formula & symmetry & system & functional & remark & result \\
\hline
m-HfO₂ & - & silicon–silicon complex (Si_Hf–Si_Hf), charge -1, spin 1/2, about C1 symmetry, nucleus: Si with 3 O at 1.67 to 1.70 Å, part of the defect and with the most spin & PBEsol on HSE06 geometries & this charge is never the stable one & net unpaired spin inside the atomic Voronoi polyhedron 0.562 electrons \\
Si-I & - & tellurium–fluorine complex (Te_Si–Fᵢ), charge 0, spin 1/2, about C3v symmetry, nucleus: F with 1 Si at 1.72 Å, part of the defect, 6.02 Å from the atom with the most spin & PBEsol on HSE06 geometries & the cell is far too small for this state; sensitive to the k-mesh & net unpaired spin inside the atomic Voronoi polyhedron 0.002 electrons \\
HfZrO4 & Pc & Si on Hf's site next to interstitial O, polar orthorhombic phase, Hf and Zr in alternate (001) planes, charge +1, spin 1/2, about C1 symmetry, nucleus: Si with 6 O at 1.73 to 1.88 Å, part of the defect, 1.83 Å from the atom with the most spin & DD-PBE0 on HSE06 geometries & this charge is never the stable one & net unpaired spin inside the atomic Voronoi polyhedron -0.006 electrons \\
4H-SiC & P63mc & S on C's site next to a vacancy of Si, 4H polytype, charge -1, spin 1/2, on the hexagonal site of C and the quasi-cubic site of Si, about C1 symmetry, nucleus: Si with 4 C at 1.84 to 1.89 Å, 1.84 Å from the atom with the most spin & DD-PBE0 on HSE06 geometries & - & net unpaired spin inside the atomic Voronoi polyhedron 0.009 electrons \\
theta-Al₂O₃ & - & magnesium–hydrogen complex (Mg_Al–Hᵢ), charge -1, spin 1/2, on the Al site with 6 O at a mean 1.93 Å, about C1 symmetry, nucleus: Al with 4 O at 1.77 to 1.79 Å and 1 H at 1.99 Å, 1.99 Å from the atom with the most spin & PBEsol on HSE06 geometries & this charge is never the stable one & net unpaired spin inside the atomic Voronoi polyhedron 0.039 electrons \\
β-Ga₂O₃ & - & iridium on the gallium site, charge +1, spin 1/2, on the Ga site with 6 O at a mean 2.00 Å, about Cs symmetry, nucleus: Ga with 4 O at 1.82 to 1.88 Å, 3.37 Å from the atom with the most spin, mean of 2 alike & r²SCAN on HSE06 geometries & - & net unpaired spin inside the atomic Voronoi polyhedron 0.000 electrons \\
cubic Y₂O₃ & Ia-3, #206 & calcium–nitrogen complex (Ca_Y–N_O), charge +2, spin 1, on the Y site with 6 O at a mean 2.28 Å, about C1 symmetry, nucleus: Y with 5 O at 2.13 to 2.28 Å and 1 N at 2.67 Å, 2.67 Å from the atom with the most spin & DD-PBE0 on HSE06 geometries & - & net unpaired spin inside the atomic Voronoi polyhedron 0.013 electrons \\
ZrSiO₄ & I4₁/amd, #141 & fluorine–yttrium complex (F_O–Y_Zr), charge +1, spin 1/2, about C1 symmetry, nucleus: Si with 4 O at 1.62 to 1.66 Å, 3.03 Å from the atom with the most spin & DD-PBE0 on HSE06 geometries & - & net unpaired spin inside the atomic Voronoi polyhedron -0.004 electrons \\
monoclinic ZrO₂ & - & chlorine–tantalum complex (Cl_O–Ta_Zr), charge +1, spin 1/2, on the O site with 3 Zr at a mean 2.09 Å, about C1 symmetry, nucleus: Zr with 7 O at 2.05 to 2.26 Å, 3.49 Å from the atom with the most spin & DD-PBE0 on HSE06 geometries & - & net unpaired spin inside the atomic Voronoi polyhedron 0.009 electrons \\
wurtzite AlN & - & platinum on the aluminum site, charge -2, spin 1/2, about C1 symmetry, nucleus: Pt with 3 N at 2.06 to 2.18 Å, part of the defect and with the most spin & DD-PBE0 on HSE06 geometries & - & net unpaired spin inside the atomic Voronoi polyhedron 0.625 electrons \\
A-La₂O₃ & - & germanium–silicon complex (Ge_La–Si_La), charge +1, spin 1/2, about C1 symmetry, nucleus: Si with 4 O at 1.64 to 1.67 Å and 2 La at 3.24 to 3.25 Å, part of the defect, 3.73 Å from the atom with the most spin & PBEsol on HSE06 geometries & this charge is never the stable one & net unpaired spin inside the atomic Voronoi polyhedron 0.002 electrons \\
hafnon (HfSiO₄) & - & boron–silicon complex (B_Si–Si_Hf), charge -2, spin 1/2, about Cs symmetry, nucleus: Hf with 8 O at 2.10 to 2.32 Å, 3.34 Å from the atom with the most spin, mean of 2 alike & HSE06 & - & net unpaired spin inside the atomic Voronoi polyhedron 0.002 electrons; d-projected spin magnetization within the atom's PAW sphere 0.002 electrons \\
zincblende SiGe & - & yttrium on the silicon site, an ordered alloy, charge 0, spin 1/2, about Cs symmetry, nucleus: Si with 4 Ge at 2.39 to 2.40 Å, 5.5 Å from the atom with the most spin, mean of 3 alike & PBEsol on HSE06 geometries & sensitive to the k-mesh & net unpaired spin inside the atomic Voronoi polyhedron 0.018 electrons \\
α-Ge & - & phosphorus-vacancy complex (P_Ge–V_Ge), at the measured lattice, charge 0, spin 1/2, about Cs symmetry, nucleus: Ge with 4 Ge at 2.44 to 2.47 Å, 4.18 Å from the atom with the most spin, mean of 2 alike & PBEsol on HSE06 geometries & probably depends on the cell's size; sensitive to the k-mesh & net unpaired spin inside the atomic Voronoi polyhedron 0.032 electrons \\
3C-GaP & - & tellurium–vacancy complex (Te_P–V_P), charge +1, spin 1/2, about C1 symmetry, nucleus: Ga with 2 P at 2.41 to 2.43 Å, 1 Ga at 2.70 Å and 1 Te at 2.89 Å, 3.46 Å from the atom with the most spin & DD-PBE0 on HSE06 geometries & this charge is never the stable one & net unpaired spin inside the atomic Voronoi polyhedron 0.066 electrons \\
quartz (SiO₂) & P3₂21, #154 & sulfur–vacancy complex (S_O–V_O), charge +1, spin 1/2, about C1 symmetry, nucleus: Si with 4 O at 1.58 to 1.81 Å, part of the defect, 4.5 Å from the atom with the most spin & PBEsol on HSE06 geometries & this charge is never the stable one & net unpaired spin inside the atomic Voronoi polyhedron 0.001 electrons \\
wurtzite GaN & P6₃mc, #186 & magnesium–phosphorus complex (Mg_Ga–P_N), charge 0, spin 1/2, about C3v symmetry, nucleus: P with 3 Ga at 2.23 Å and 1 Mg at 2.49 Å, part of the defect and with the most spin & HSE06 & - & net unpaired spin inside the atomic Voronoi polyhedron 0.549 electrons; PAW-sphere s spin population of the atom 0.013 electrons; atomic p spin population ρ_p (PAW sphere) 0.328 electrons \\
zincblende GaAs & - & arsenic–hydrogen complex (As_Ga–Hᵢ), charge 0, spin 1/2, about C3v symmetry, nucleus: Ga with 4 As at 2.44 to 2.45 Å, 2.45 Å from the atom with the most spin, mean of 6 alike & r²SCAN on HSE06 geometries & this charge is never the stable one & net unpaired spin inside the atomic Voronoi polyhedron 0.005 electrons \\